Calculated properties

Crystal; System; Theory; Result
layered hexagonal (held flat) Zn0.67Mg0.33O with Ce on 4.17% of the cation sites and compensating vacancies on 4.17% of the cation sites; stress-free, one quasi-random Zn28Mg16Ce2O48 cell; r2SCAN+rVV10; "effective CN of Zn 4.5; mean bond length at Zn sites 2.030 Å; effective CN of Mg 4.6; mean bond length at Mg sites 2.024 Å; effective CN of Ce 4.7; mean bond length at Ce sites 2.162 Å"
zinc blende ZnO with Mn on 4.17% of the cation sites; stress-free, one quasi-random Zn46Mn2O48 cell; r2SCAN+rVV10; "effective CN of Zn 4.0; mean bond length at Zn sites 1.966 Å; effective CN of Mn 4.0; mean bond length at Mn sites 2.027 Å; effective CN of O 4.0; mean bond length at O sites 1.968 Å"
h-BN-like Zn0.67Mg0.33O with 8.33% La and 4.17% compensating vacancies on the cation sublattice, constrained to be planar; fully relaxed Zn26Mg16La4O48 supercell, one special quasi-random structure; r2SCAN+rVV10; "effective CN of Zn 4.5; mean bond length at Zn sites 2.043 Å; effective CN of Mg 4.6; mean bond length at Mg sites 2.034 Å; effective CN of La 4.5; mean bond length at La sites 2.297 Å"
halite-type Zn0.67Mg0.33O with calcium replacing 16.7% of the host cations; fully relaxed Zn24Mg16Ca8O48 supercell, one special quasi-random structure; r2SCAN+rVV10; "effective CN of Zn 5.7; mean bond length at Zn sites 2.140 Å; effective CN of Mg 5.9; mean bond length at Mg sites 2.124 Å; effective CN of Ca 5.9; mean bond length at Ca sites 2.268 Å"